Within r2SCAN+rVV10, Mo(100) slab, initially bare, with Br surface coverage of 1.3 atoms per square nanometre (0.79 nm² supercell) (remark: a rebuilt layer, which a real surface needn't reach; from a provisional projection; r2SCAN+rVV10's magnetism here may be an artefact) is found to have an initial-state average ICOHP of the back bonds to Mo left unbroken, for surface Mo that gains 1 added Br neighbours of -2.18 eV and a final-state average ICOHP of the unbroken back bonds to Mo of surface Mo atoms having 1 added Br neighbors of -1.90 eV.